Calculated properties

crystal, space group, case, method, work function [eV]
Rh₂WMg(110), P4/mmm, 8.1 Å thick, r2SCAN, 4.59